Relaxed structures from a DFT study of N on P's site at the B core of the 30° Shockley partial in BP (F-43m)

They can include metastable forms and reference structures, such as a clean host or a free molecule. Learned potentials proposed many of the starting structures, and made any amorphous part.

The defect in the dipole's cell (B288NP287, charge -2), relaxed in r2SCAN:
576
Lattice="17.1489 -15.7539 0.7958 16.2748 15.7539 -0.6512 0 0 12.8304" pbc="T T T"
P 10.004 7.536 -0.248
B 11.876 8.189 -0.156
B 23 8.196 -0.192
P 13.772 4.906 -0.101
P 19.342 4.911 -0.08
B 15.627 5.561 -0.08
B 21.179 5.574 -0.121
P 15.61 7.526 -0.093
P 21.161 7.529 -0.131
B 17.464 8.178 -0.088
P 17.471 10.143 -0.067
P 11.891 10.167 -0.137
B 13.766 10.808 -0.077
B 19.322 10.796 -0.084
P 17.552 2.289 -0.012
B 13.819 2.941 -0.047
B 19.387 2.95 -0.034
B 25.012 2.895 0.021
P 13.809 12.775 -0.014
P 19.351 12.762 -0.034
B 15.68 13.431 0.012
P 10.289 -0.354 0.134
P 15.802 -0.333 0.085
B 12.109 0.308 0.084
B 17.628 0.324 0.065
B 10.354 -2.329 0.235
B 21.474 -2.275 0.212
P 23.419 -5.545 0.36
B 8.578 -4.999 0.382
B 25.288 -4.858 0.449
P 8.556 -3.068 0.371
P 25.292 -2.851 0.403
P 6.724 -5.618 0.472
B 4.921 -2.339 0.578
B 27.187 -2.22 0.726
P 4.996 -0.348 0.718
B 3.186 0.323 0.777
P 32.944 -0.335 0.927
B 31.133 0.336 0.968
P 3.361 2.301 0.955
B 5.265 2.942 1.031
P 27.34 -0.218 1.068
P 5.304 4.915 1.101
B 27.338 2.95 1.278
P 27.569 4.926 1.268
B 7.187 5.549 1.253
B 9.068 8.212 1.321
P 9.133 2.232 1.425
N 25.764 2.431 1.442
P 10.961 4.895 1.424
B 23.939 5.618 1.376
P 23.927 7.554 1.383
B 10.997 2.922 1.49
B 22.142 2.965 1.513
P 16.564 4.906 1.533
P 22.112 4.927 1.469
B 12.824 5.56 1.483
B 18.409 5.562 1.524
P 12.813 7.532 1.464
P 18.39 7.522 1.512
B 14.677 8.182 1.506
B 20.234 8.175 1.484
P 20.235 10.131 1.502
P 14.689 10.15 1.528
B 16.55 10.802 1.546
P 24.106 -0.205 1.647
B 20.406 0.333 1.642
P 14.769 2.286 1.581
P 20.32 2.297 1.57
B 16.612 2.944 1.58
P 16.588 12.769 1.602
B 18.444 13.427 1.595
B 16.808 -12.772 1.748
P 13.041 -0.34 1.703
P 18.577 -0.33 1.673
B 9.337 0.291 1.719
B 14.868 0.321 1.676
P 14.947 -13.434 1.756
P 16.86 -10.808 1.807
B 18.724 -10.153 1.824
P 18.744 -8.185 1.848
B 15.025 -7.541 1.844
P 15.015 -5.576 1.832
B 16.863 -4.918 1.822
P 11.284 -2.973 1.838
P 16.822 -2.953 1.775
B 13.113 -2.305 1.783
B 18.666 -2.294 1.772
B 13.157 -10.173 1.857
P 13.174 -8.203 1.873
B 20.61 -7.53 1.889
P 20.607 -5.555 1.871
B 11.321 -4.935 1.881
B 22.472 -4.884 1.929
P 22.448 -2.901 1.864
B 24.315 -2.187 1.919
B 25.75 0.792 1.91
P 24.352 -8.213 2.027
B 9.504 -7.565 1.964
P 9.495 -5.627 1.966
B 7.639 -2.437 1.999
P 7.642 -0.537 1.982
P 26.231 -5.548 2.094
B 5.801 -4.978 2.103
P 5.808 -3.031 2.141
B 28.111 -4.912 2.246
P 28.143 -2.933 2.313
B 5.965 0.301 2.34
B 30.046 -2.31 2.391
P 2.256 -0.339 2.367
B 0.436 0.329 2.412
P 30.226 -0.331 2.553
B 28.447 0.338 2.625
P 6.202 2.257 2.639
P 28.442 2.324 2.77
B 24.959 3.042 2.797
B 8.127 2.867 2.938
P 8.129 4.866 2.902
P 24.864 4.975 2.933
B 26.697 5.624 2.885
B 10.004 5.547 2.992
P 10.004 7.537 2.96
B 23.006 8.179 3.014
P 11.968 2.271 3.139
P 23.103 2.333 3.082
P 13.771 4.906 3.106
P 19.345 4.909 3.127
B 15.626 5.561 3.127
B 21.184 5.569 3.084
P 15.61 7.526 3.114
P 21.163 7.525 3.075
B 11.875 8.192 3.052
B 17.464 8.179 3.119
P 17.471 10.143 3.139
P 11.888 10.172 3.07
B 13.763 10.81 3.133
B 19.322 10.796 3.123
B 23.091 0.364 3.2
P 17.555 2.289 3.196
B 13.817 2.941 3.161
B 19.39 2.947 3.17
P 13.803 12.778 3.197
P 19.352 12.762 3.173
B 15.675 13.431 3.223
P 17.715 -13.44 3.336
P 10.28 -0.355 3.344
P 15.81 -0.332 3.291
P 21.309 -0.312 3.276
B 12.103 0.307 3.294
B 17.643 0.325 3.271
B 14.023 -12.763 3.366
B 19.593 -12.78 3.362
P 14.087 -10.806 3.436
P 19.646 -10.814 3.427
B 15.94 -10.152 3.419
P 15.956 -8.189 3.442
B 17.811 -7.533 3.446
P 17.801 -5.568 3.434
B 14.089 -4.919 3.435
P 14.047 -2.957 3.391
P 19.616 -2.947 3.4
B 10.352 -2.329 3.444
B 15.884 -2.297 3.367
B 21.462 -2.273 3.421
B 21.523 -10.169 3.488
P 21.544 -8.192 3.508
B 12.264 -7.535 3.487
P 12.25 -5.58 3.476
B 19.656 -4.911 3.454
P 10.426 -8.197 3.55
B 23.416 -7.537 3.598
P 23.422 -5.546 3.566
B 8.578 -4.997 3.591
P 8.552 -3.062 3.581
P 25.311 -2.865 3.605
P 6.727 -5.626 3.681
B 25.294 -4.866 3.651
B 4.922 -2.338 3.785
B 25.802 0.582 3.822
B 27.229 -2.26 3.917
P 5.003 -0.349 3.921
B 3.192 0.323 3.98
P 27.455 -0.291 4.167
P 32.929 -0.335 4.153
B 31.105 0.332 4.198
P 3.362 2.301 4.16
B 5.265 2.942 4.237
P 5.304 4.914 4.307
P 25.804 2.409 4.445
B 27.617 3.033 4.42
P 27.624 4.97 4.459
B 7.187 5.548 4.46
B 9.067 8.213 4.53
P 9.13 2.23 4.633
P 10.96 4.894 4.631
B 23.95 5.572 4.591
P 23.936 7.529 4.596
P 24.188 -0.248 4.739
B 10.996 2.921 4.698
B 22.172 2.97 4.71
P 16.565 4.906 4.74
P 22.114 4.923 4.68
B 12.824 5.559 4.69
B 18.41 5.561 4.73
P 12.813 7.53 4.671
P 18.391 7.521 4.718
B 14.678 8.181 4.713
B 20.235 8.174 4.691
P 14.69 10.148 4.734
P 20.235 10.13 4.709
P 14.77 2.286 4.788
P 20.336 2.297 4.774
B 16.612 2.943 4.787
B 16.552 10.8 4.753
P 16.591 12.766 4.808
B 18.446 13.426 4.802
P 13.043 -0.34 4.909
P 18.574 -0.327 4.896
B 9.325 0.289 4.928
B 14.87 0.321 4.881
B 20.398 0.334 4.869
P 14.928 -13.436 4.957
B 16.797 -12.774 4.952
P 16.856 -10.81 5.013
B 18.721 -10.155 5.031
P 15.02 -5.569 5.039
B 16.866 -4.913 5.029
P 11.285 -2.974 5.044
P 16.824 -2.95 4.983
B 13.114 -2.306 4.99
B 18.667 -2.292 4.982
B 13.185 -10.136 5.059
P 13.191 -8.183 5.078
P 18.742 -8.187 5.055
B 15.035 -7.529 5.05
B 20.608 -7.533 5.095
P 20.605 -5.559 5.077
B 11.321 -4.937 5.088
B 22.47 -4.891 5.133
P 22.446 -2.912 5.064
B 24.312 -2.21 5.104
P 24.351 -8.213 5.235
B 9.505 -7.57 5.173
P 9.494 -5.63 5.174
B 7.637 -2.437 5.212
P 26.228 -5.547 5.304
B 5.8 -4.979 5.309
P 5.806 -3.032 5.348
P 7.64 -0.537 5.277
B 28.108 -4.914 5.462
P 28.14 -2.937 5.534
B 5.95 0.304 5.548
B 30.034 -2.308 5.607
P 2.265 -0.34 5.57
B 0.451 0.329 5.614
P 30.14 -0.324 5.788
P 6.197 2.258 5.847
B 28.294 0.363 5.864
P 28.461 2.337 5.997
B 8.125 2.867 6.145
P 8.128 4.865 6.11
B 26.709 5.601 6.093
B 24.904 2.969 6.173
P 24.878 4.93 6.178
B 10.003 5.546 6.199
P 10.004 7.535 6.167
B 23.006 8.18 6.217
P 11.97 2.272 6.347
P 23.091 2.318 6.316
P 13.772 4.907 6.315
P 19.345 4.91 6.333
B 15.628 5.561 6.335
B 21.183 5.57 6.291
P 15.61 7.526 6.322
P 21.164 7.525 6.282
B 11.876 8.188 6.259
B 17.465 8.178 6.327
P 17.471 10.142 6.348
P 11.892 10.164 6.277
B 13.766 10.806 6.338
B 19.323 10.794 6.331
B 23.235 0.364 6.39
P 17.558 2.289 6.401
B 13.82 2.941 6.37
B 19.396 2.95 6.375
P 13.81 12.773 6.401
P 19.351 12.761 6.381
B 15.68 13.429 6.427
P 17.717 -13.44 6.54
P 10.289 -0.355 6.549
P 15.804 -0.332 6.5
P 21.384 -0.315 6.466
B 12.109 0.308 6.5
B 17.632 0.325 6.48
B 14.041 -12.77 6.598
B 19.593 -12.78 6.566
P 14.088 -10.805 6.647
P 19.646 -10.814 6.634
B 15.941 -10.151 6.629
P 15.958 -8.187 6.65
P 17.803 -5.566 6.641
B 14.089 -4.919 6.643
P 14.047 -2.957 6.599
P 19.621 -2.943 6.606
B 15.883 -2.297 6.575
B 21.473 -2.277 6.625
B 21.522 -10.17 6.695
P 21.543 -8.193 6.715
B 12.265 -7.538 6.695
B 17.812 -7.532 6.654
P 12.25 -5.581 6.685
B 19.658 -4.91 6.661
B 10.354 -2.33 6.651
P 10.427 -8.209 6.758
B 23.415 -7.538 6.805
P 23.418 -5.548 6.774
B 8.579 -5.002 6.798
P 8.556 -3.071 6.787
P 25.292 -2.857 6.818
P 6.727 -5.628 6.884
B 25.288 -4.862 6.861
B 4.921 -2.341 6.993
B 27.207 -2.253 7.142
P 4.994 -0.349 7.133
B 3.184 0.323 7.191
P 32.942 -0.336 7.34
B 31.13 0.334 7.382
P 3.357 2.301 7.369
B 5.262 2.942 7.446
P 27.359 -0.284 7.501
P 5.302 4.914 7.516
B 27.598 3.021 7.653
P 27.619 4.962 7.679
B 7.186 5.548 7.668
B 9.067 8.211 7.737
P 9.133 2.231 7.841
P 25.771 2.394 7.844
P 10.961 4.895 7.839
B 23.942 5.6 7.798
P 23.931 7.542 7.8
B 10.997 2.922 7.905
B 22.153 2.967 7.928
P 16.567 4.906 7.949
P 22.113 4.924 7.886
B 12.824 5.56 7.898
B 18.414 5.559 7.939
P 12.813 7.532 7.88
P 18.393 7.52 7.927
B 14.677 8.182 7.921
B 20.238 8.172 7.899
P 14.689 10.149 7.943
P 20.237 10.128 7.917
P 14.774 2.286 7.997
P 20.329 2.297 7.984
B 16.62 2.943 7.996
B 16.55 10.801 7.961
P 16.588 12.768 8.018
B 18.444 13.426 8.01
P 13.042 -0.34 8.119
P 18.582 -0.328 8.088
P 24.078 -0.272 8.08
B 9.336 0.29 8.135
B 14.87 0.321 8.091
B 20.412 0.333 8.057
P 14.958 -13.435 8.17
B 16.813 -12.773 8.162
P 16.861 -10.809 8.222
B 18.723 -10.155 8.239
P 15.02 -5.569 8.247
B 16.866 -4.913 8.237
P 16.824 -2.95 8.19
B 13.114 -2.305 8.198
B 18.669 -2.293 8.187
B 13.184 -10.14 8.272
P 13.19 -8.185 8.288
P 18.742 -8.188 8.263
B 15.035 -7.53 8.259
B 20.606 -7.536 8.303
P 20.601 -5.564 8.286
B 11.322 -4.936 8.296
B 22.462 -4.901 8.344
P 11.285 -2.974 8.253
P 22.431 -2.927 8.277
B 24.283 -2.231 8.334
P 24.351 -8.214 8.443
B 9.506 -7.571 8.38
P 9.495 -5.631 8.382
B 7.64 -2.439 8.415
P 7.642 -0.539 8.4
B 25.763 0.536 8.412
P 26.231 -5.551 8.51
B 5.803 -4.985 8.518
P 5.809 -3.035 8.555
B 28.114 -4.922 8.666
P 28.151 -2.951 8.733
B 30.051 -2.315 8.808
P 2.256 -0.339 8.781
B 0.435 0.328 8.826
B 5.964 0.301 8.754
P 30.233 -0.335 8.973
B 28.458 0.335 9.048
P 6.2 2.257 9.054
P 28.507 2.328 9.199
P 8.128 4.866 9.318
B 26.701 5.613 9.307
B 8.126 2.867 9.352
B 24.847 3.103 9.445
P 24.846 5.004 9.405
B 10.004 5.547 9.407
P 10.004 7.537 9.376
B 23.01 8.169 9.436
P 23.067 2.332 9.542
P 13.772 4.906 9.521
P 19.349 4.908 9.545
B 15.627 5.56 9.542
B 21.188 5.566 9.504
P 15.611 7.525 9.529
P 21.166 7.522 9.493
B 11.875 8.191 9.47
B 17.465 8.178 9.534
P 11.889 10.17 9.49
B 13.764 10.808 9.55
B 19.323 10.795 9.537
B 23.092 0.353 9.633
P 11.969 2.271 9.554
P 17.564 2.289 9.614
B 13.819 2.941 9.576
B 19.405 2.947 9.593
P 17.472 10.142 9.554
P 13.805 12.776 9.615
P 19.352 12.761 9.587
B 15.677 13.431 9.64
P 15.812 -0.331 9.706
P 21.307 -0.316 9.697
B 12.104 0.307 9.709
B 17.646 0.325 9.686
P 17.713 -13.441 9.756
B 14.064 -12.764 9.803
B 19.591 -12.781 9.779
P 19.645 -10.815 9.843
B 15.946 -10.149 9.837
P 17.801 -5.568 9.85
P 14.048 -2.956 9.807
P 19.614 -2.949 9.816
B 15.886 -2.296 9.783
B 21.459 -2.279 9.837
P 10.281 -0.355 9.759
P 14.097 -10.803 9.856
B 21.521 -10.17 9.904
P 15.959 -8.186 9.858
P 21.542 -8.194 9.923
B 12.266 -7.535 9.904
B 17.812 -7.532 9.862
P 12.251 -5.58 9.893
B 14.09 -4.918 9.851
B 19.654 -4.914 9.87
B 10.352 -2.33 9.859
P 10.428 -8.202 9.968
B 23.414 -7.54 10.014
P 23.419 -5.551 9.982
B 8.578 -4.999 10.006
P 8.553 -3.064 9.996
P 25.303 -2.873 10.021
P 6.729 -5.632 10.098
B 25.292 -4.87 10.067
B 4.923 -2.339 10.199
B 27.232 -2.268 10.329
P 5.003 -0.35 10.335
B 25.8 0.527 10.3
B 3.192 0.323 10.395
P 27.475 -0.305 10.599
P 32.934 -0.335 10.569
B 31.114 0.332 10.616
P 3.362 2.301 10.576
B 5.265 2.942 10.653
P 5.304 4.914 10.723
B 27.612 3.021 10.83
P 27.621 4.96 10.881
B 7.187 5.548 10.876
B 9.067 8.213 10.947
P 9.131 2.231 11.048
P 25.806 2.367 10.975
P 10.96 4.894 11.047
B 23.949 5.582 11.047
P 23.935 7.535 11.036
B 10.996 2.921 11.113
P 22.116 4.924 11.108
B 12.824 5.559 11.105
B 18.411 5.561 11.145
P 12.814 7.53 11.087
P 18.391 7.521 11.134
B 14.678 8.18 11.128
B 20.235 8.174 11.106
P 20.235 10.13 11.124
P 24.178 -0.271 11.177
P 14.77 2.286 11.202
P 20.343 2.297 11.214
B 16.613 2.943 11.201
B 22.184 2.97 11.167
P 16.565 4.906 11.155
P 14.691 10.148 11.15
B 16.552 10.8 11.168
P 16.591 12.766 11.224
B 18.447 13.426 11.217
P 13.043 -0.34 11.324
P 18.572 -0.328 11.313
B 9.326 0.29 11.343
B 14.87 0.321 11.296
B 20.396 0.332 11.29
P 14.934 -13.437 11.395
B 16.801 -12.774 11.382
P 16.857 -10.81 11.433
B 18.721 -10.156 11.449
B 16.865 -4.914 11.445
P 16.823 -2.951 11.4
B 13.114 -2.306 11.405
B 18.667 -2.293 11.399
B 13.183 -10.14 11.477
P 13.189 -8.186 11.496
P 18.742 -8.188 11.471
B 15.034 -7.53 11.467
B 20.607 -7.534 11.512
P 15.02 -5.57 11.456
P 20.603 -5.562 11.494
B 11.322 -4.937 11.504
B 22.467 -4.896 11.55
P 11.285 -2.974 11.46
P 22.441 -2.92 11.481
B 24.304 -2.225 11.525
B 9.505 -7.57 11.592
P 9.495 -5.63 11.59
B 7.637 -2.437 11.626
P 24.351 -8.213 11.651
P 26.228 -5.546 11.722
B 5.8 -4.978 11.723
P 7.64 -0.537 11.681
P 5.806 -3.032 11.762
B 28.106 -4.91 11.882
P 28.137 -2.928 11.953
B 30.034 -2.306 12.023
P 2.267 -0.34 11.986
B 0.455 0.329 12.031
B 5.952 0.304 11.963
P 30.153 -0.322 12.205
B 28.315 0.357 12.276
P 6.199 2.258 12.262
P 28.402 2.328 12.436
P 8.129 4.866 12.525
B 26.704 5.606 12.513
B 8.126 2.867 12.56
P 24.894 4.903 12.635
B 10.004 5.546 12.614
B 23.222 0.36 12.811
P 11.969 2.272 12.761
P 23.133 2.309 12.783
P 21.378 -0.316 12.884
P 17.722 -13.44 12.961
B 14.008 -12.77 13.034
B 19.596 -12.779 12.985
B 15.936 -10.155 13.047
P 14.046 -2.958 13.015
P 19.621 -2.944 13.023
B 15.882 -2.298 12.991
P 14.079 -10.811 13.067
P 19.648 -10.814 13.05
B 21.524 -10.169 13.111
P 15.954 -8.19 13.066
P 21.544 -8.192 13.131
B 12.263 -7.54 13.111
B 17.81 -7.533 13.071
P 12.249 -5.582 13.101
P 17.802 -5.568 13.058
B 14.087 -4.92 13.059
B 19.658 -4.91 13.078
P 10.426 -8.207 13.174
B 23.415 -7.536 13.222
